First-principles data

When the reaction AlH3(N(CH3)3)* → AlH2(N(CH3)3)* + H* on Al-terminated θ-CuAl2(001) precovered with 0.5 iPr-amd per nm² (1.83 nm² cell, iPr-amd: N,N'-diisopropylacetamidinate) is calculated with rev-vdW-DF2, the Al-H separation at the saddle point for the dissociating bond is 2.83 Å, the magnitude of the TS imaginary frequency with the slab atoms held fixed is 307 cm^-1, the Bader charge on the adsorbate in the transition state (net) is -1.10 e and the zero-point energy correction to the forward activation energy is -0.10 eV.